First-principles data

PBE+D3(BJ) predicts that ReMoS$_{4}$ in C2/m, No. 12 has a cell volume per atom of 17.0 Å3/atom.

PET-MAD-S 1.6 (machine-learned potential) predicts that ZrTi3 in P63/mmc has a cell volume per atom of 19.1 Å3/atom.